Computed values

Task: estimate the HSE06 result for the N-S pair (NC–SC) in carbon (C) [Fd-3m, no. 227] (charge 0, spin 1/2, about Cs symmetry, nucleus: C with 4 C at 1.53 to 1.57 Å, 2.89 Å from the atom with the most spin, mean of 2 alike) (remark: this charge is never the stable one).
Answer: principal ¹³C hyperfine value (smallest in size) 26.6 MHz, principal ¹³C hyperfine value (middle in size) 27.3 MHz, principal ¹³C hyperfine value (largest in size) 28.1 MHz and core-polarization part of the isotropic ¹³C hyperfine coupling 0.72 MHz

Q: What does transition-state theory on rev-vdW-DF2//r2SCAN+rVV10 give for the reaction OH* + H2O2 → OOH* + H2O (surface group's replacement) on rutile SnO2(110), hydroxylated with 4.7 terminal OH/nm² and 4.7 bridging OH/nm² (1.29 nm² supercell) (remark: not checked against measurements; a lower path may exist; sensitive to the slab's thickness)?
A: The log10 of the rate of crossing the barrier in s⁻¹ (from the gas at 1 Torr, per free site, 100 °C) is -4.6, the log10 of the rate of crossing the barrier in s⁻¹ (from the gas at 1 Torr, per free site, 200 °C) is -3.4, the log10 of the rate of crossing the barrier in s⁻¹ (from the gas at 1 Torr, per free site, 300 °C) is -2.6, the log10 of the rate of crossing the barrier in s⁻¹ (from the gas at 1 Torr, per free site, 400 °C) is -2.1, the log10 of the rate constant of crossing the barrier in s⁻¹ (from the adsorbed state, 100 °C) is -0.6 and the log10 of the rate constant of crossing the barrier in s⁻¹ (from the adsorbed state, 200 °C) is 2.1.

Q: What does r2SCAN+rVV10 give for the reaction Pd* + 2 Cl* + 2 THF(g) → Pd vacancy + PdCl2(THF)2(g) at a top Pd atom (originally bonded to 4 Cl) on (110) face of alpha-PdCl2 (1.55 nm² supercell) (remark: not checked against measurements)?
A: The overall reaction energy per atom removed is 2.65 eV.

Task: estimate the ωB97M-V/SMD//B3LYP-D4 result for hydrolysis of the Si–N bond in the silicon nitride cluster model SiF3-N(SiH3)2 by water in aqueous solution (neat H₂O, associative path, 4 added explicit H₂O) (remark: this method missed its lab check).
Answer: electronic energy of the reactant complex relative to the separated reactants -29.4 kJ/mol, electronic energy of the first intermediate relative to the separated reactants (adduct) -60.5 kJ/mol, electronic energy of the second transition state relative to the separated reactants (H transfer) -54.2 kJ/mol, electronic energy of the second intermediate relative to the separated reactants (adduct) -65.4 kJ/mol, electronic energy of the third transition state relative to the separated reactants (H transfer) -32.6 kJ/mol and electronic energy of the third intermediate relative to the separated reactants (adduct) -61.8 kJ/mol

Q: What does r2SCAN give for the recoil ejection of OH from the surface of Si0.5Ge0.5(100)-(2×1) with one H per dimer atom plus 19.6 additional O per nm² (entire OH fragment knocked perpendicularly away from the surface, initially held by 1 O–Si bond with its O atom 1.43 Å lower than the highest atom, lateral cell area 1.22 nm², 0 K) (remark: on a coarse k-mesh that may miss the band edges)?
A: The calculated band gap of the slab (before the kick) is 1.46 eV.

Q: What does HSE06 on r2SCAN geometries give for a hydroxyl's O at interstitial H (charge +1) in melt-quenched amorphous InGaZnO4 (quench rate 3 K/ps) (remark: such values missed their lab check; a learned potential made the glass; some sites include a lasting rearrangement of the glass)?
A: The size of the quadrupole coupling C_Q of ¹⁷O (mean over the 4 sites where it's bonded to 1 In and 1 Ga) is 5.53 MHz.

Task: estimate the r2SCAN+rVV10//rev-vdW-DF2 result for the surface reaction HCHO_ads → CH2_ads + O_ads on Mo(110) with 6.2 × 10¹⁴ cm⁻² of preadsorbed I (supercell area of 1.12 nm²) (remark: not checked against measurements).
Answer: reaction energy (each species adsorbed separately) -1.84 eV

Q: What does r2SCAN+rVV10 give for the reaction Si-N + CH3OH → Si-OCH3 + H-N of one molecule with one Si-N bond in glassy Si2N2O (attack on Si bonded to 1 O and 3 N, at one 1.73 Å bond chosen for a low-energy TS, the leaving N linking 3 Si with angles of 93° and 156° to that bond) (remark: this method missed its lab check on reaction energies; a learned potential made the glass; the attacked bond doesn't fully break)?
A: The free energy of reaction (each gas at 1 bar, 25 °C) is 0.69 eV, the free energy of reaction (each gas at 1 bar, 400 °C) is 1.45 eV and the free energy of reaction (each gas at 1 bar, 900 °C) is 2.43 eV.

Q: What does HSE06 give for the Be-Zn pair (BeAl–ZnAl) in wurtzite aluminum nitride (charge -1, spin 1/2, about Cs symmetry, nucleus: N with 1 Be at 1.84 Å and 3 Al at 1.87 Å, 2.78 Å from the atom with the most spin)?
A: The net p spin on the atom (in its PAW sphere) is 0.063 electrons.

Q: What does TASK on r2SCAN geometries give for In2O3 (Ia-3) with B on 6.25% of the In sites (1.9×10²¹ cm⁻³) (periodic array of neutral dopants, site beside 6 O, at the undoped r2SCAN lattice, site symmetry 1, no spin-orbit coupling) (remark: not checked against measurements; another form is close in energy, and other methods may prefer it)?
A: The number of free carriers per dopant in the host's bands is 0.00.

Task: estimate the r2SCAN with half a core hole result for an O atom (neighbours Ga at 1.84 Å (which has 4 O), Zn at 1.93 Å (4 O), Zn at 2.12 Å (4 O), Zn at 2.20 Å (4 O)) in amorphous Ga-Zn-O with Ga:Zn = 1:1 (sample 8, generated by quenching, no defect introduced, smeared by 1 eV, energy axis anchored to the peak position measured for ZnO) (remark: not checked against measurements; a learned potential made the glass).
Answer: peak cross-section of the O K-edge absorption (1st of 4 peaks) 1.29 Mb, peak cross-section of the O K-edge absorption (2nd of 4 peaks) 1.53 Mb, peak cross-section of the O K-edge absorption (3rd of 4 peaks) 0.46 Mb and peak cross-section of the O K-edge absorption (4th of 4 peaks) 0.50 Mb

Task: estimate the r2SCAN result for an O atom (bonded to 3 In and 1 Zn; 3.99 Å from the defect) at two interstitial H from a split H2 (charge 0; as one H on metal and a hydroxyl; the metals nearest to either H are Zn at 1.6 Å, Zn at 2.4 Å, In at 2.5 Å, Zn at 2.6 Å and In at 2.7 Å) in amorphous In-Zn oxide (In:Zn = 2:1) (remark: not checked against measurements; a learned potential made the glass; with the core hole its sign may differ).
Answer: initial-state O 1s binding-energy shift (relative to its element's mean in the defect-free film) -0.27 eV and initial-state O 1s binding-energy shift (relative to the same atom without the defect) 0.00 eV

Q: What does LC-ωPBE-D3(BJ)/SMD//B3LYP-D4 give for hydrolysis of the Ge–O bond of Ge(OH)F2-OSiH3 (a cluster model of SiGe oxide) in aqueous solution (neat H₂O, associative path, 3 added explicit H₂O) (remark: this method missed its lab check)?
A: The Gibbs energy barrier at 25 °C (largest rise from the reactants or any minimum reached first, even off the path) is 28.1 kJ/mol and the log10 of the Eyring rate per bond in s⁻¹ (25 °C, in pure water) is 7.9.

Task: estimate the B3LYP-D4/C-PCM with no outer waters result for [Rh(NH3)4(H2O)2]³⁺(aq) (octahedral, S = 0).
Answer: shortest bond length from Rh to ammonia 2.037 Å, longest bond length from Rh to ammonia 2.081 Å and bond length from Rh to water 2.111 Å

Q: What does HISS give for Ga-site Sn near the a-Al2O3/a-InGa3Zn2O8 interface (6.3 Å into the amorphous InGa3Zn2O8 from interface 1, at a site bonded to 4 O, Fermi level at the VBM of amorphous InGa3Zn2O8, against grey Sn and α-Ga) (remark: one site in one model; a hybrid's energy for a metal is a doubtful reference; not checked against measurements)?
A: The formation energy (charge +1) is -1.57 eV.

Task: estimate the RPBE//r2SCAN+rVV10 result for the ligand transfer F* + Hacac → acac* + HF, which hands acac to a top Al atom (originally bonded to 5 F) on (11-20) face of alpha-AlF3 (1.39 nm² supercell) (remark: not checked against measurements).
Answer: adsorption energy before reaction (negative if bound) -0.96 eV, reaction energy (from the separated reactants to the adsorbed products, before desorption) -0.89 eV and reaction energy (from the separated reactants to the separated products, in the surface's lowest form found) -0.62 eV

Task: estimate the LAK on r2SCAN geometries result for Hg-doped InP (F-43m, 3.1×10²⁰ cm⁻³, 1.56% of In sites substituted) (ordered neutral dopants, r2SCAN+rVV10 lattice parameters of the pristine host, spin-orbit coupling neglected) (remark: the same calculation in HSE06 missed its lab check).
Answer: calculated change in the band gap (undoped host with as many holes in jellium) 0.005 eV, rise of the absorption edge (undoped host with as many holes in jellium) 0.213 eV, optical effective mass (undoped host with as many holes in jellium) 0.539 m_e and unscreened plasma energy (undoped host with as many holes in jellium) 0.886 eV

Task: estimate the r2SCAN result for the Be-Mn pair (BeGa–MnGa) in wurtzite gallium(III) nitride [P63mc, no. 186] (most stable configuration of each charge state) (remark: not checked against measurements).
Answer: lowest principal value of the elastic dipole (positive if it expands the crystal) (charge 0) -12.0 eV, middle principal value of the elastic dipole (positive if it expands the crystal) (charge 0) -10.4 eV and highest principal value of the elastic dipole (positive if it expands the crystal) (charge 0) -5.6 eV

Q: What does HSE06 on r2SCAN geometries give for a Zn atom (bonded to 3 O; to 4 O without the defect; 2.07 Å from the defect) at an O vacancy (charge 0; the missing O was bonded to 1 Ga and 2 Zn; nearest metals Ga at 1.5 Å, Zn at 1.5 Å, Zn at 2.1 Å, Ga at 3.2 Å and Zn at 3.4 Å) in amorphous Ga-Zn-O with Ga:Zn = 1:2 (remark: such values missed their lab check; a learned potential made the glass)?
A: The quadrupole coupling C_Q of ⁶⁷Zn is 26.4 MHz.

Q: What does r2SCAN molecular dynamics give for the recoil ejection of ZnF from the surface of wz-ZnO(10-10) surface, modified from bare by replacing O with 2 F (6.0 nm⁻²) (outward-normal kick to the whole ZnF group incl. shared ligands, 1 Zn-O, 2 Zn-F and 1 F-Zn bonds to the surface, Zn 0.75 Å below the highest atom, 1.34 nm² cell, 0 K) (remark: not checked against measurements; may be off, as the trajectory didn't conserve energy well)?
A: The outward kinetic energy left to the ZnF2 once it has escaped (estimated after a recoil of 12.09 eV) is 0.31 eV.

Q: What does rev-vdW-DF2 give for the band of the O-H stretch of hydrogen-bonded OH bonded to Ge (the higher in wavenumber of 2 such; one mode per cell) at the reacting site before the step Ge-O-H* + HfCl4 → Ge-O-HfCl3* + HCl (earlier: GeCl4 binds at O-H and loses Cl as HCl, then H2O replaces the grafted group's Cl with OH, releasing HCl (three times)) on α-cristobalite SiO2(101) with a single-silanol density of 4.9 nm⁻² (1.6 nm² surface cell) (remark: not checked against measurements)?
A: The infrared intensity (per cell, field normal to the surface) is 100 km/mol.

Task: estimate the PBEsol on r2SCAN geometries result for Zr incorporated on the Si sublattice (ZrSi) in trinickel silicide (Ni3Si) [Pm-3m, no. 221] (remark: not checked against measurements).
Answer: solution energy (against bulk Zr and bulk Si) 0.98 eV

Task: estimate the HSE06 result for Ge incorporated on the Y sublattice (GeY) in cubic yttria (charge 0, spin 1/2, on the Y site with 6 O at a mean 2.28 Å, about C3 symmetry, nucleus: Ge with 3 O at 1.89 Å, part of the defect and with the most spin) (remark: this charge is never the stable one).
Answer: quadrupole coupling eQVzz/h of ⁷³Ge 5.38 MHz, field-gradient asymmetry η 0.00, net spin on the atom (in its Voronoi cell) 0.475 electrons, net s spin on the atom (in its PAW sphere) 0.265 electrons, net p spin on the atom (in its PAW sphere) 0.121 electrons and net d spin on the atom (in its PAW sphere) 0.003 electrons

Q: What does r2SCAN with HSE06 band edges give for Co incorporated on the Sc sublattice (CoSc) in cubic scandia (Wyckoff 8a site with 6 O neighbours, mean distance 2.12 Å, chemical potentials set to the elemental phases) (remark: not checked against measurements)?
A: The formation energy with Fermi level in mid gap is 6.90 eV and the most stable charge with Fermi level in mid gap is -1 e.